Computed values

Y3Cu4Ge4 in Immm, dilute B solute on Ge's site / r2SCAN (remark: with a chemical potential of -0.69 eV for the replaced atom) / heat of solution ΔH_sol from the pure element: 0.88 eV
CsSb(PO4)2 in P-3, substitutional N impurity at the O site, Wyckoff position 6g (0.06, 0.35, 0.37) / HSE06 / E(1+/0) - E_VBM: 0.67 eV / E_CBM - E(1+/0): 4.57 eV / E(0/1−) - E_VBM: 2.52 eV / E_CBM - E(0/1−): 2.71 eV
LaYCu2O2Te2 in P4mm, neutral La monovacancy, lanthanum-rich environment / r2SCAN / formation energy before relaxation: 8.57 eV
ordered Ge0.25Si0.75(100) slab in P-4m2, GeSi termination above 2 Si, from the bulk band edges / r2SCAN / electron affinity: 4.60 eV